First-principles data

[DFT (PBEsol)] Mg at the Σ11 (113)[1-10] symmetric tilt grain boundary in fcc Cu, one solute atom per 0.85 nm² (remark: the same calculation in r2SCAN missed its lab check): minimum segregation energy over all sites, relative to a substitutional site in bulk Cu (negative if bound) = -0.26 eV